Calculated properties

| Crystal | Symmetry | System | Functional | Average DOS within approximately ±0.2 eV of the Fermi level [states/eV per atom] |
|---|---|---|---|---|
| La₂ScBiO₆ | P4/mmm, No. 123 | at 3 GPa | DFT (PBEsol) | 0.449 |
| NiAuPd₂In₂ | P3m1, No. 156 | - | rSCAN | 0.409 |